First-principles data

Formula & Case & Theory & Remark & Average total (electronic + ionic) dielectric constant & out-of-plane static κ & Static dielectric tensor component εaa & Static κ along the b axis & Static dielectric constant along c \\
\hline
rutile TiO2 with 1 Ti replaced by Al and 1 interstitial hydrogen in a supercell of 8 formula units & lowest arrangement found, (110) film at -2% biaxial strain, space group P1, the ideal rutile cell's axes a ≤ b, single domain at 0 K and fixed strain & LDA & the same calculation in r2SCAN+rVV10 missed its lab check; the cell is polar, so this may be a frozen ferroelectric's response; undoped rutile TiO2 comes out much too soft & 56.3 & 69.5 & 49.3 & 63.2 & 56.3 \\